Computed values

compound  space group  functional  cell volume per atom [Å³ per atom]
Rb2TeS  R3m, #160  r2SCAN+rVV10  39